First-principles data

1. atomic O on the Al/Ru-terminated RuAl(110) surface, the most weakly bound atom of an adsorbed layer of 5.3 O atoms/nm² (4 per cell), with the others left on the surface, most stable site: rev-vdW-DF2 height of the oxygen atom over the uppermost atoms of the pristine surface 1.24 Å, closest oxygen–aluminum contact distance 1.81 Å, closest oxygen–ruthenium contact distance 2.15 Å, distance from O to its nearest O neighbor in the adlayer 3.06 Å, O Bader charge -1.40 e
2. subsurface O interstitial in N-terminated ε-TaN(10-11), oxygen overlayer of 9.5 atoms/nm² (8 per cell), most loosely bound atom at its most stable interstitial site 2.15–4.3 Å deep, others left adsorbed: rev-vdW-DF2 (remark: the layer reconstructs the surface, and other reconstructions may be lower; a whole plane shifted sideways, so it may depend on the slab's size; metastable, as a structure with a displaced host atom lies lower) height of the oxygen atom over the uppermost atoms of the pristine surface -3.81 Å, closest oxygen–tantalum contact distance 2.02 Å, closest oxygen–nitrogen contact distance 2.38 Å, distance from O to its nearest O neighbor in the adlayer 4.47 Å, O Bader charge -1.19 e